Calculated properties

intermetallic Zr2TiGa (space group P4/mmm, tetragonal) by DFT-r2SCAN => imaginary dielectric function ε2 (interband only) at 3 eV 17, imaginary dielectric function ε2 (interband only) at 5 eV 8.1